Simulation summary

At the hybrid DFT (HSE06) level, Pb3ZrTi2O9 (Pm) shows a calculated minimum direct band gap of 3.526 eV.